DFT results

compound  symmetry  system  theory  remark  result
Co₂PtNi₃  #38  (010)-oriented surface, d_slab = 5.1 Å  HSE06  doubtful: the run may have ended in a false, metastable or unconverged electronic or spin state  DOS within ~0.2 eV of E_F 0.213 states/eV per atom; DOS spin polarization near E_F -1.09 %; maximum local spin moment 2.318 μ_B
Ag₃Sn  #194  (101̄0)-oriented surface, d_slab = 10.3 Å  rev-vdW-DF2  doubtful  DOS within ~0.2 eV of E_F 0.403 states/eV per atom